Simulation summary

* V_O near the a-SiO$_2$/a-InGaZnO$_4$ interface, at a depth of 2.2 Å in amorphous InGaZnO$_4$ from interface 1, with 1 Ga, 1 In and 1 Zn nearest neighbors: HSE06 hybrid DFT (remark: one site in one model; one charge is only metastable; the glass itself may hold the carrier; a lower structure may be missing; this method missed its lab check) E$_t$ − E$_v$ (+2/+1), a-InGaZnO$_4$ 3.27 eV, (+2/+1) charge transition level below the CBM of amorphous InGaZnO$_4$ -0.64 eV, E$_t$ − E$_v$ (+2/+1), a-SiO$_2$ 3.64 eV, (+2/+1) charge transition level below the CBM of amorphous SiO$_2$ 3.83 eV